Simulation summary

When YTe (No. 187) is calculated with PBEsol (remark: without LO-TO splitting), the top zone-centre optical mode is 183 1/cm.